DFT results

* tetragonal BaMgIn3 (space group I-4m2, no. 119): vdW-DF-C09 cell volume per atom 28.9 Å³/atom